DFT-r2SCAN predicts that Sr2Ag4AuZn3 in P-4m2, #115 has a main component Vzz of the EFG tensor at Au of 8.45 ×10²¹ V/m² and an electric field gradient asymmetry η at the gold nucleus of 0.00.
DFT-r2SCAN predicts that TaPtCu in P-6m2, #187 has a main component Vzz of the EFG tensor at Ta of -1.48 ×10²¹ V/m², a Ta quadrupolar coupling constant CQ (absolute value) of 114 MHz, a Ta NQR frequency ν_NQR (highest line) of 24.4 MHz, a main component Vzz of the EFG tensor at Pt of 6.61 ×10²¹ V/m² and an electric field gradient asymmetry η at the platinum nucleus of 0.00.
DFT-r2SCAN predicts that Ca4PtCu in C2/c has a main component Vzz of the EFG tensor at Pt of -13.0 ×10²¹ V/m² and an electric field gradient asymmetry η at the platinum nucleus of 0.57.
r2SCAN + spin-orbit coupling predicts that Fe3Pd4Cu in P4/mmm, #123 has a magneto-crystalline anisotropy energy density K_MCA of 0.067 MJ/m³ and a magnetocrystalline anisotropy (MCA) of 0.015 meV per magnetic atom.
DFT-r2SCAN gives BaCrOsO6 in P312, #149 a main component Vzz of the EFG tensor at Os of -22.7 ×10²¹ V/m², an electric field gradient asymmetry η at the osmium nucleus of 0.00, an Os quadrupolar coupling constant CQ (absolute value) of 473 MHz and an Os NQR frequency ν_NQR (highest line) of 236 MHz.
DFT-r2SCAN gives Na3MnH6 in Fm-3m, #225 a volume magnetization μ0M of 0.22 T.
r2SCAN+rVV10 with HSE06 band edges gives W(110) on an YAlO3(010) substrate an n-type Schottky barrier height of 3.60 eV.
DFT-r2SCAN predicts that ScTi2Pt2In3 in Amm2, #38 has a main component Vzz of the EFG tensor at Pt of 13.8 ×10²¹ V/m² and an electric field gradient asymmetry η at the platinum nucleus of 0.21.
r2SCAN+rVV10 gives Y3IrTe2 in Immm, #71 an atomic volume of 27.5 Å3/atom.
r2SCAN with HSE06 band edges gives a W dopant on a Nb site in Ba2LaNbO6 in C2/m, #12 (growth conditions most conducive to defect formation) (remark: further charges may be stable) a defect formation energy at the valence band maximum (q = +1) of -3.40 eV, a defect formation energy at the valence band maximum (q = 0) of 0.32 eV and a defect formation energy at the valence band maximum (q = -1) of 5.04 eV.
DFT-r2SCAN predicts that Sc3PN in Cmcm, #63 has a worst-axis resistivity scaling figure of merit ρ0 × λ of 64.9 ×10⁻¹⁶ Ω m².
DFT-r2SCAN gives SmFeC2 in Amm2, #38 an energy above the hull (EAH) of 5 meV/atom.
r2SCAN + spin-orbit coupling gives Ti6WFe5 in Immm, #71 a magneto-crystalline anisotropy energy density K_MCA of 0.23 MJ/m³, a magnetocrystalline anisotropy (MCA) of 0.048 meV per magnetic atom, a magnetic anisotropy field HK of 2.6 T, a magnetic hardness parameter κ of 2.40 and a BH_max limit of 10 kJ/m³.
r2SCAN + spin-orbit coupling gives Ca3GeO in Pnma, #62 (remark: The undoped crystal's own electrons and holes change the coefficient by 10 μV/K or more up to 10¹⁸ per cm³ at 600 K and up to 10¹⁹ at 900 K, and the second set's often at heavier doping and lower temperature too. Those values hang on the gap, and on giving electrons and holes the same relaxation time. r2SCAN usually makes a gap too narrow. HSE06 gives these bands a gap of 0.65 eV) an intrinsic Seebeck coefficient along the a axis at 600 K of 8 uV/K.
DFT-r2SCAN gives Ca5PtAg2 in Pbam, #55 a main component Vzz of the EFG tensor at Pt of -19.5 ×10²¹ V/m² and an electric field gradient asymmetry η at the platinum nucleus of 0.14.
r2SCAN + spin-orbit coupling predicts that MnCoIrGa in F-43m has an orbital magnetic moment of manganese with spins along [1 −1 1] of 0.038 μB, an orbital magnetic moment of cobalt with spins along [1 −1 1] of 0.025 μB, an orbital magnetic moment of gallium with spins along [1 −1 1] of -0.007 μB, an orbital magnetic moment of manganese with spins along [110] of 0.045 μB and an orbital magnetic moment of cobalt with spins along [110] of 0.017 μB.